Calculated properties

monoclinic CsTl2BiF6 (P21/c) by r2SCAN -> mean Bader basin volume (Cs) 37.1 Å³, mean Bader basin volume (Tl) 31.7 Å³, mean Bader basin volume (Bi) 17.8 Å³, mean Bader basin volume (F) 17.7 Å³
LaAg2Al (Pnma) by r2SCAN -> mean Bader basin volume (La) 23.6 Å³, mean Bader basin volume (Ag) 25.1 Å³, mean Bader basin volume (Al) 15.5 Å³
Rh4SnSb (Cmcm) by r2SCAN -> mean Bader basin volume (Rh) 16.1 Å³, mean Bader basin volume (Sn) 14.7 Å³, mean Bader basin volume (Sb) 16.4 Å³
orthorhombic SrZnO2 (Pnma) by r2SCAN -> mean Bader basin volume (Sr) 15.8 Å³, mean Bader basin volume (Zn) 10.7 Å³, mean Bader basin volume (O) 14.3 Å³